ωB97M-V//ωB97X-D3(BJ) run on O⁻ production by DEA to gas-phase TiOCl₂ with TiCl₂ as the neutral fragment (remark: not checked against measurements; unsure, as CCSD(T) disagrees) finished: 0 K thermochemical limit for the reaction = 4.80 eV